| formula | symmetry | case | theory | result |
|---|---|---|---|---|
| La3RhIn3Sn2 | P31m | He(i)[0] defect, 27-atom cell | HSE06 hybrid DFT | density of states within about 0.4 eV of the Fermi level 0.332 states/eV per atom |
| Ni3Ti-type TiPd3 | - | Au(Ti) defect (site 2 of 2), 1 in 12 | DFT (PBEsol) | density of states within about 0.4 eV of the Fermi level 0.441 states/eV per atom |
| NiCu3 | P4/mmm | V(Ni)[0] defect, 32-atom cell | DFT (PBEsol) | density of states within about 0.4 eV of the Fermi level 0.686 states/eV per atom; spin polarisation near the Fermi level -6.27 %; net spin moment of the cell 0.577 μB; largest spin moment on one atom 0.195 μB |
| Ag3Al5 | P2/m | neutral Al vacancy (next to 3 Ag and 9 Al), 32-atom cell | HSE12s | density of states within about 0.4 eV of the Fermi level 0.284 states/eV per atom |
| CaSc2Pd2 | P4/mbm | - | HSE06 hybrid DFT | density of states within about 0.4 eV of the Fermi level 0.619 states/eV per atom |
| BaRuV2O8 | P-3m1 | Sn substituting for V, 1 in 6 | HSE06 hybrid DFT | density of states within about 0.4 eV of the Fermi level 0.082 states/eV per atom; spin polarisation near the Fermi level -100 %; net spin moment of the cell 7 μB; largest spin moment on one atom 1.437 μB |
| La2AuGe | P4/mmm | neutral Ge vacancy, 32-atom cell | HSE06 hybrid DFT | density of states within about 0.4 eV of the Fermi level 0.624 states/eV per atom |
| Au7Ag5 | C2/m | Pb(Ag) defect (next to 5 Ag and 7 Au), 1 in 15 | r2SCAN meta-GGA | density of states within about 0.4 eV of the Fermi level 0.262 states/eV per atom |
| ThSi2-type YSi2 | - | Sc(Y) defect, 1 in 10 | M06-SX | density of states within about 0.4 eV of the Fermi level 0.298 states/eV per atom |
| AuCu | R-3m | Cd substituting for Au, 1 in 16 | optPBE-vdW | density of states within about 0.4 eV of the Fermi level 0.310 states/eV per atom |
| NbVMo2B4 | Amm2 | Ga(B) defect (site 1 of 3), 1 in 12 | r2SCAN+SOC | density of states within about 0.4 eV of the Fermi level 0.419 states/eV per atom |
| WPt3 | P6_3/mmc | - | DFT (PBEsol) | density of states within about 0.4 eV of the Fermi level 0.619 states/eV per atom |
| Y2Zn6Ge3 | P31m | Ge(i)[0] defect, 33-atom cell | DFT-LDA | density of states within about 0.4 eV of the Fermi level 0.237 states/eV per atom |
| PdAuAg4 | C2/m | V(Ag)[0] defect (next to 7 Ag, 2 Au and 3 Pd), 36-atom cell | r2SCAN+rVV10+SOC | density of states within about 0.4 eV of the Fermi level 0.270 states/eV per atom |
| NbRh3 | Pm-3m | Pt(Rh) defect, 8.33% Pt | r2SCAN meta-GGA | density of states within about 0.4 eV of the Fermi level 0.576 states/eV per atom |
| NbRh2Pt | P4/mmm | V(Pt)[0] defect, 32-atom cell | HSE06 hybrid DFT | density of states within about 0.4 eV of the Fermi level 0.455 states/eV per atom |